Calculated properties

r²SCAN predicts that a slab cut parallel to the (110) plane of Au2 La8 Pt1 (slab thickness of about 10 Å, indexed in the ordered cell, La atoms nearest the surface replaced with Y) has a near-Fermi-level density of states (DOS, window half-width ≈ 0.2 eV) of 1.202 states/eV per atom.
GGA-PBEsol gives a B_C center (site 4 of 5) in rhombohedral C5 Ti3 V1 W1 (space group R3m, No. 160) (sublattice concentration 1/20) a substitution energy of -0.34 eV.
rev-vdW-DF2 gives the (110) tetragonal N1 Ti1 W1 surface (space group I41md, No. 109) (film thickness 4.5 Å) a near-Fermi-level density of states (DOS, window half-width ≈ 0.2 eV) of 0.943 states/eV per atom.
MACE-MPA-0 (machine-learned potential) predicts that the (001) orthorhombic N1 O2 Zr6 surface (space group Pnnm, No. 58) (film thickness 4.9 Å) has a γ_surf of 1.52 J/m^2.